Relaxed structures from a DFT study of the aqueous cleavage of the Si-Ge bond of Si(OH)3-GeH3 (a cluster model of SiGe) by HF2⁻ with NH4⁺; 3 further explicit waters, its parts already together

They can include metastable forms and fragments. Learned potentials proposed many of the starting structures.

The reactants' complex (2 F, 1 Ge, 17 H, 1 N, 6 O and 1 Si atoms, singlet), relaxed in B3LYP-D4 in a continuum of water:
28
pbc="F F F"
O 1.165 -0.502 -1.145
Si -0.403 -0.99 -1.351
O -1.254 0.33 -1.821
O -0.959 -1.67 0.037
Ge -0.628 -2.623 -3.066
F 1.592 0.244 2.531
F -0.569 -0.498 2.384
N 1.472 1.952 0.266
O -2.36 1.474 2.127
O 2.725 -1.535 0.772
O -1.278 2.463 -0.134
H 1.738 -0.997 -0.496
H -1.283 1.133 -1.237
H -0.805 -1.229 0.91
H -2.095 -3.072 -3.239
H -0.143 -2.074 -4.424
H 0.211 -3.877 -2.742
H 0.549 -0.109 2.481
H 1.607 1.538 1.205
H 1.544 1.179 -0.424
H 2.175 2.674 0.087
H 0.509 2.345 0.189
H -1.74 0.721 2.271
H -3.227 1.064 1.988
H 2.396 -0.958 1.496
H 2.514 -2.438 1.055
H -1.752 2.166 0.69
H -1.702 3.289 -0.411

The products' complex (2 F, 1 Ge, 17 H, 1 N, 6 O and 1 Si atoms, singlet), relaxed in B3LYP-D4 in a continuum of water:
28
pbc="F F F"
O -1.513 1.769 1.353
Si 0.075 2.005 1.212
O 0.476 1.855 -0.374
O 1.033 1.145 2.182
Ge 3.534 -0.398 -1.076
F 0.311 3.539 1.644
F -0.666 -2.115 0.276
N -0.718 -0.419 -1.764
O -2.579 -0.635 1.097
O -3.555 0.033 -1.407
O 1.224 -1.446 1.873
H 3.92 -1.139 0.216
H 1.419 1.831 -0.607
H 1.121 0.148 2.055
H 2.229 -0.985 -1.639
H 3.332 1.097 -0.761
H 4.661 -0.546 -2.113
H -1.855 -1.287 0.846
H -0.617 -1.166 -1.023
H -0.319 -0.727 -2.655
H -1.73 -0.209 -1.869
H -0.235 0.434 -1.435
H -1.912 0.852 1.291
H -3.039 -1.006 1.865
H -3.369 -0.182 -0.464
H -3.804 0.97 -1.405
H 2.066 -1.678 1.454
H 0.512 -1.741 1.228

An intermediate (2 F, 1 Ge, 17 H, 1 N, 6 O and 1 Si atoms, singlet), relaxed in B3LYP-D4 in a continuum of water:
28
pbc="F F F"
O -1.119 0.124 -0.09
Si -0.4 -0.242 1.48
O 1.088 -0.458 0.673
O -0.812 1.302 2.045
Ge -1.819 -2.144 1.84
F 0.457 0.787 -3.569
F 0.419 -0.57 3.003
N 1.544 1.697 -1.133
O -0.257 3.361 0.301
O -0.591 -0.976 -2.397
O 1.374 -2.438 -1.246
H -0.851 -0.561 -1.512
H 1.817 -0.632 1.287
H -0.544 1.465 2.962
H -1.968 -2.604 3.313
H -1.272 -3.377 1.07
H -3.259 -1.938 1.302
H 1.503 0.848 -0.531
H 2.507 2.04 -1.191
H 1.196 1.461 -2.083
H 0.933 2.421 -0.692
H -2.044 0.401 -0.037
H -0.483 2.678 0.979
H 0.129 4.097 0.801
H 0.112 -1.625 -2.134
H -0.029 -0.04 -3.056
H 1.066 -3.282 -0.881
H 1.301 -1.796 -0.501

An intermediate (2 F, 1 Ge, 17 H, 1 N, 6 O and 1 Si atoms, singlet), relaxed in B3LYP-D4 in a continuum of water:
28
pbc="F F F"
O 1.003 1.565 -0.621
Si 0.937 1.519 0.999
O 2.132 2.315 1.765
O 0.915 0.03 1.631
Ge 2.851 -0.606 -2.149
F -0.454 2.259 1.351
F -2.216 -1.258 -0.53
N -1.191 0.684 -2.208
O -3.037 -0.301 1.453
O -1.232 -0.461 3.326
O 0.318 -2 0.128
H 1.68 0.965 -1.105
H 2.298 3.247 1.556
H 0.709 -0.762 1.031
H 2.11 -2.022 -1.977
H 3.05 -0.759 -3.724
H 4.291 -1.164 -1.754
H -2.61 -0.783 0.428
H -1.653 -0.053 -1.632
H -0.809 0.265 -3.063
H -1.872 1.407 -2.463
H -0.414 1.104 -1.655
H -3.201 0.648 1.319
H -2.345 -0.373 2.193
H -0.385 -0.329 2.842
H -1.171 -1.346 3.718
H 0.887 -1.985 -0.666
H -0.591 -1.805 -0.191

An intermediate (2 F, 1 Ge, 17 H, 1 N, 6 O and 1 Si atoms, singlet), relaxed in B3LYP-D4 in a continuum of water:
28
pbc="F F F"
O 2.633 -2.322 -0.252
Si 1.462 -1.198 -0.257
O 1.73 -0.188 0.997
O -0.036 -1.805 -0.35
Ge -0.667 -3.467 2.343
F 1.616 -0.238 -1.533
F -1.337 1.038 -2.986
N 0.732 2.607 -2.029
O 0.548 2.318 0.778
O -2.105 1.608 0.931
O -2.086 -0.149 -1.081
H 2.523 -3.138 -0.765
H 1.742 -0.542 1.901
H -0.323 -2.376 0.465
H -0.382 -5.03 2.477
H -2.076 -3.497 3.087
H 0.179 -3.045 3.629
H -1.682 0.489 -2.123
H 1.635 2.252 -2.36
H 0.698 2.553 -0.984
H -0.037 2.03 -2.433
H 0.626 3.582 -2.328
H 1.035 1.487 0.977
H 0.924 2.996 1.361
H -2.659 2.382 0.752
H -1.177 1.946 0.93
H -2.138 0.504 -0.324
H -1.38 -0.793 -0.822
